Simulation summary

r²SCAN+rVV10 gives ThGeSe (I4/mmm, no. 139) a total magnetic moment per atom of 0.00 μB per atom.